Calculated properties

formula; space group; case; functional; result
Rb₆ThF₁₂; R3̄; -; r²SCAN; net magnetic moment 0.11 μB/atom
C₁₃H₁₆ClNOS; P1̄; -; r2SCAN+rVV10; "quadrupole coupling size (N) 1.71 MHz; highest NQR line (N) 1.29 MHz; field gradient Vzz (S) 14.9 ×10²¹ V/m²; field gradient's asymmetry (S) 0.12; quadrupole coupling size (S) 24.9 MHz; highest NQR line (S) 12.5 MHz"
Cs₂MnV₂O₆Br₂; Cmm2; -; r2SCAN+U; net magnetic moment 0.00 μB/atom
SrPd₂SnSb; P4/nmm; Mössbauer signal from 121Sb nuclei; r²SCAN; "isomer shift against InSb (Sb) 1.32 mm/s; quadrupole coupling (Sb) -1.87 mm/s; field gradient Vzz (Sb) 4.27 ×10²¹ V/m²; field gradient's asymmetry (Sb) 0.00"